First-principles data

| Compound | Case | Functional | Remark | Result |
|---|---|---|---|---|
| rutile-structured TiO₂ with Ti-site co-substitution of 1 Be and 2 Sb per 8-f.u. supercell | lowest arrangement found, stress-free, space group P1, the ideal rutile cell's axes a ≤ b | PBEsol | the same calculation in PBEsol on the r2SCAN+rVV10 structure missed its lab check; the rutile cell is partly reconstructed | ε∞,aa 5.49; high-frequency dielectric constant along b 5.58; cc component of the high-frequency dielectric tensor ε∞ 6.14 |
| single gas-phase pair of neutral Na and P atoms | lowest electronic state found, classical scattering by the repulsive part of the potential, by centre-of-mass energy | scalar-relativistic CCSD(T) | not checked against measurements | momentum-transfer cross section at 100 eV 2.39 Å²; momentum-transfer cross section at 300 eV 1.34 Å²; momentum-transfer cross section at 1000 eV 0.593 Å²; momentum-transfer cross section at 3000 eV 0.234 Å² |
| gas-phase dissociative ionization e⁻ + SnMe3(CH2Ph) → SnMe3⁺ + CH2Ph + 2 e⁻ | - | r²SCAN-D4//ωB97X-D3(BJ) | not checked against measurements | thermochemical threshold Eth(0 K) 8.62 eV |
| atomic H coadsorbed with 4.0 preadsorbed NH per nm² on Rh(111) | 1.01 nm² cell | r²SCAN+rVV10//rev-vdW-DF2 | the same calculation in rev-vdW-DF2 missed its lab check on clean surfaces; the slab's lower magnetic state isn't used | formation energy w.r.t. H₂ gas -0.57 eV; shift in adsorption energy vs. the clean surface (positive if weaker) 0.07 eV |